Computed values

According to G0W0@r2SCAN (with r2SCAN's spin-orbit coupling added), alpha-quartz germania has a minimum vertical band gap from one-shot GW with spin-orbit coupling of 6.88 eV and a lowest direct bandgap relative to the fundamental bandgap (one-shot GW with spin-orbit interaction) of 0.09 eV.
According to G0W0@r2SCAN (with r2SCAN's spin-orbit coupling added), Ca3Ge2O7 (Cmc21) has a minimum vertical band gap from one-shot GW with spin-orbit coupling of 5.38 eV and a lowest direct bandgap relative to the fundamental bandgap (one-shot GW with spin-orbit interaction) of 0.14 eV.
According to G0W0@r2SCAN (with r2SCAN's spin-orbit coupling added), YAlTeO6 (P312) has a minimum vertical band gap from one-shot GW with spin-orbit coupling of 6.75 eV and a lowest direct bandgap relative to the fundamental bandgap (one-shot GW with spin-orbit interaction) of 0.29 eV.
According to G0W0@r2SCAN (with r2SCAN's spin-orbit coupling added), fergusonite lutetium niobate (C2/c) has a minimum vertical band gap from one-shot GW with spin-orbit coupling of 5.91 eV and a lowest direct bandgap relative to the fundamental bandgap (one-shot GW with spin-orbit interaction) of 0.12 eV.
According to G0W0@r2SCAN (with r2SCAN's spin-orbit coupling added), Mg2CdTe3 (Cc) has a minimum vertical band gap from one-shot GW with spin-orbit coupling of 3.03 eV and a lowest direct bandgap relative to the fundamental bandgap (one-shot GW with spin-orbit interaction) of 0.00 eV.
At the G0W0@r2SCAN (with r2SCAN's spin-orbit coupling added) level, Hg3BeSe4 (I-42m) shows a minimum vertical band gap from one-shot GW with spin-orbit coupling of 0.65 eV and a lowest direct bandgap relative to the fundamental bandgap (one-shot GW with spin-orbit interaction) of 0.00 eV.
According to G0W0@r2SCAN (with r2SCAN's spin-orbit coupling added), CaMoN3 (C2/m) has a minimum vertical band gap from one-shot GW with spin-orbit coupling of 1.72 eV and a lowest direct bandgap relative to the fundamental bandgap (one-shot GW with spin-orbit interaction) of 0.00 eV.
At the G0W0@r2SCAN (with r2SCAN's spin-orbit coupling added) level, Mg2TaN3 (Cmc2_1) shows a minimum vertical band gap from one-shot GW with spin-orbit coupling of 4.79 eV and a lowest direct bandgap relative to the fundamental bandgap (one-shot GW with spin-orbit interaction) of 0.19 eV.
According to G0W0@r2SCAN (with r2SCAN's spin-orbit coupling added), La2Zn2O5 (Pnma) has a minimum vertical band gap from one-shot GW with spin-orbit coupling of 3.83 eV and a lowest direct bandgap relative to the fundamental bandgap (one-shot GW with spin-orbit interaction) of 0.00 eV.
At the G0W0@r2SCAN (with r2SCAN's spin-orbit coupling added) level, BaH(OH) (Pnma) shows a minimum vertical band gap from one-shot GW with spin-orbit coupling of 6.19 eV and a lowest direct bandgap relative to the fundamental bandgap (one-shot GW with spin-orbit interaction) of 0.13 eV.
According to G0W0@r2SCAN (with r2SCAN's spin-orbit coupling added), Bi2TiO5 (Cmc2_1) has a minimum vertical band gap from one-shot GW with spin-orbit coupling of 4.09 eV and a lowest direct bandgap relative to the fundamental bandgap (one-shot GW with spin-orbit interaction) of 0.21 eV.
According to G0W0@r2SCAN (with r2SCAN's spin-orbit coupling added), Lu2ZrO5 (P-1) has a minimum vertical band gap from one-shot GW with spin-orbit coupling of 5.61 eV and a lowest direct bandgap relative to the fundamental bandgap (one-shot GW with spin-orbit interaction) of 0.00 eV.